DFT results

compound & space group & theory & result & experiment \\
\hline
triclinic Si$_3$GeP$_4$SeO & P1 & LDA & conduction-band effective mass 0.31 m_e & - \\
rock-salt InAs & - & r²SCAN & DOS within ~0.2 eV of E$_F$ 0.546 states/eV per atom; avg. Fermi velocity v$_F$ 7.835 10⁵ m/s; Voigt–Reuss–Hill shear modulus 33.78 GPa; modulus of elasticity (Hill average) 87.82 GPa; single-crystal elastic constant C11 148.7 GPa; single-crystal elastic constant C12 35.38 GPa & InAs (F-43m): shear modulus = 28 GPa, Young's modulus = 74 GPa \\